GGA-PBEsol predicts that tetragonal HfGeO4 (I4_1/amd) has a formation energy per atom of -2.70 eV per atom.